{"formula": "Sc1 Y1 Zn6", "sg": "P4/mmm", "case": "Y_{Sc}^0, pure-element reservoirs, 32-atom supercell", "xc": "HSE06", "remark": "doubtful: it includes the strain energy of another functional's geometry", "defect formation energy [eV]": 0.04}
{"formula": "Au2 Si2 Y1", "sg": "I4/mmm", "xc": "PBEsol", "density of states within about 0.4 eV of the Fermi level [states/eV per atom]": 0.246}
{"formula": "Au1 Si3 V12", "sg": "Pmmm", "case": "Ta_{V} (site 4 of 5), substituted fraction x = 1/24", "xc": "PBEsol", "density of states within about 0.4 eV of the Fermi level [states/eV per atom]": 1.177}
{"formula": "P4 S1 Y5", "case": "(100)-oriented slab, ~9 Å thick ({310} of the parent cubic lattice)", "xc": "PBEsol", "calculated band gap [eV]": 0.00}
{"formula": "Mo2 Se2 Te4 W1", "sg": "P-6m2", "case": "H_{i}^0, pure-element reservoirs, 36-atom supercell", "xc": "LDA", "remark": "doubtful: it includes the strain energy of another functional's geometry", "defect formation energy [eV]": 0.34}
{"formula": "Ge9S9AsSe8", "case": "sheet, far pair", "xc": "r2SCAN", "lattice constant a [Å]": 20.76, "lattice constant b [Å]": 22.04, "height between the outermost atoms [Å]": 3.772, "shortest distance between the two As atoms [Å]": 4.854}
{"formula": "K1 Sb1 Zn1", "sg": "P63/mmc", "case": "(11-20)-oriented surface, thickness t = 6.7 Å", "xc": "PBEsol", "ionization potential [eV]": 3.94}
{"formula": "Hf1 Ni3 Si5 Ti3", "sg": "Pm", "case": "V_{Ti}^0 (next to 3 Ni, 7 Si and 2 Ti), supercell size: 24 atoms", "xc": "r2SCAN", "density of states within about 0.4 eV of the Fermi level [states/eV per atom]": 0.618}
{"formula": "Co2 Cu1 Ru1", "sg": "P4/mmm", "case": "Co_{Ru}^0, supercell size: 32 atoms", "xc": "PBEsol", "mean outward shift of the defect site's first shell of neighbours [Å]": -0.035, "largest shift of a host atom [Å]": 0.040}
{"formula": "Al2 Cl8 Ti1", "sg": "C2/c", "xc": "HSE06+D3(BJ)", "remark": "doubtful", "calculated widest gap near the Fermi level [eV]": 2.931}
{"formula": "Zr5TiN6", "sg": "P-3m1", "case": "neutral N vacancy (site 1 of 3), 36-atom cell, from the pure elements", "xc": "LDA", "remark": "doubtful: it includes the strain energy of another functional's geometry", "defect formation energy [eV]": 4.06}
{"formula": "Bi1 Cu1 S3 Sr1", "sg": "P21/m", "case": "(010)-oriented surface, thickness t = 7.9 Å", "xc": "HSE06", "calculated band gap [eV]": 2.11}